With DFT (r2SCAN), we obtain for Y4PSe3 (I4/mmm) a net spin moment of 0.00 μ_B/atom.

Calculations on Ba2ReO5(CN) (P4mm) with r2SCAN+rVV10 yield a net spin moment of 0.00 μ_B/atom.

Calculations on HgO (P63mc) with rev-vdW-DF2 yield a net spin moment of 0.00 μ_B/atom.

Calculations on Ta2N3 (P-4m2) with DFT-PBEsol yield a net spin moment of 0.00 μ_B/atom.

Calculations on LiSc2SbO6 (R3) with DFT (r2SCAN) yield a net spin moment of 0.00 μ_B/atom.

Calculations on Li2ZnO2 (P42/nmc) with DFT (r2SCAN) yield a net spin moment of 0.00 μ_B/atom.

Calculations on Li3Ir (Fm-3m) with DFT (LDA) yield a net spin moment of 0.00 μ_B/atom.

Calculations on Pd2AuIn (I4/mmm) with DFT (r2SCAN) yield a net spin moment of 0.00 μ_B/atom.

With DFT (r2SCAN), we obtain for LuAsO4 (I41/a) a net spin moment of 0.00 μ_B/atom.

Calculations on LiYAl2 (F-43m) with DFT (r2SCAN) yield a net spin moment of 0.00 μ_B/atom.

With DFT (r2SCAN), we obtain for ZrOs2 (Fd-3m) a net spin moment of 0.00 μ_B/atom.

Calculations on Zr5Ir3N (P63/mcm) with DFT (r2SCAN) yield a net spin moment of 0.00 μ_B/atom.

With r2SCAN+rVV10, we obtain for HgTi2Si2N5 (P-6m2) (remark: the magnetic order is undecided) a net spin moment of 0.03 μ_B/atom.

With r2SCAN+rVV10, we obtain for Cs2VOF5 (Imm2) a net spin moment of 0.00 μ_B/atom.

With r2SCAN+rVV10, we obtain for Bi3OTe2 (P-3m1) a net spin moment of 0.00 μ_B/atom.

With DFT (r2SCAN), we obtain for Cd3In2Te6 (R3) a net spin moment of 0.00 μ_B/atom.